Calculated properties

At the HSE06 level, a complex of a Ca-for-Al substitution and H in an interstitial position in α-Al2O3 (No. 167) (charge +2, spin 1, about C1 symmetry) shows a total net spin on aluminum atoms of -0.03 electrons, a total net spin on calcium atoms of 0.03 electrons, a total net spin on hydrogen atoms of 0.00 electrons and a total net spin on oxygen atoms of 2.00 electrons.
At the rev-vdW-DF2 with spin-orbit coupling level, a 5-layer stack of InSe in AbbA BccB CaaC BccB CaaC stacking (sites lettered from the bottom, anions in capitals) (remark: not checked against measurements) shows a conduction band minimum at Γ relative to the top vacuum level of -5.064 eV, a proportion of the conduction-band-edge state localised in layer 1 from the bottom of 17 %, a proportion of the conduction-band-edge state localised in layer 2 from the bottom of 21 %, a proportion of the conduction-band-edge state localised in layer 3 from the bottom of 24 %, a proportion of the conduction-band-edge state localised in layer 4 from the bottom of 21 % and a proportion of the conduction-band-edge state localised in layer 5 from the bottom of 18 %.
According to rev-vdW-DF2//r²SCAN+rVV10, SiH2Cl2 on GaN(10-10) where each outermost Ga holds one OH and each outermost N holds one H (coverage 1.01 per nm², intact) (remark: not checked against measurements; at best metastable, as a reacted form is lower in r2SCAN+rVV10) has an adsorbate binding energy Eb (more negative = stronger binding) of -0.66 eV.
According to RPBE on r²SCAN geometries, Ni in an interstitial position in cubic Mo3Si (No. 223) (remark: not checked against measurements) has a Ni defect formation energy (reference: elemental bulk Ni) of 4.45 eV.